First-principles data

1. rock-salt ScAs (Fm-3m): RPBE lattice constant a 5.536 Å [lab value: a = 5.487 Å (NaCl type)]
2. Nd-doped polar orthorhombic ZrO2 (Pca2₁) with Nd on 6.25% of cation sites and charge-compensating vacancies on 1.56% of O sites, (001) film at +2% biaxial strain, one quasi-random Zr30Nd2O63 cell: r2SCAN+rVV10 (remark: not checked against measurements) lattice constant a 5.401 Å, lattice constant b 5.185 Å, lattice constant c 5.062 Å